Calculations on Al$_2$B$_2$N$_3$P [Amm2] with DFT-PBE (remark: doubtful: the gap is so narrow that the bands may be inverted) yield a CBM effective mass of 0.28 m0.